clean Si(001)-(2×1) under +3.0% biaxial strain, neutral Ge atom on Si's site, 2.51 nm² cell | r²SCAN+rVV10 | mean length of the Ge atom's bonds to the host (in the top atomic layer): 2.48 Å | mean length of the Ge atom's bonds to the host (in the second atomic layer): 2.44 Å | mean length of the Ge atom's bonds to the host (in the third atomic layer (between the dimer rows)): 2.46 Å | mean length of the Ge atom's bonds to the host (in the third atomic layer (under a dimer row)): 2.43 Å | mean length of the Ge atom's bonds to the host (in the fourth atomic layer (between the dimer rows)): 2.45 Å | mean length of the Ge atom's bonds to the host (in the fourth atomic layer (under a dimer row)): 2.40 Å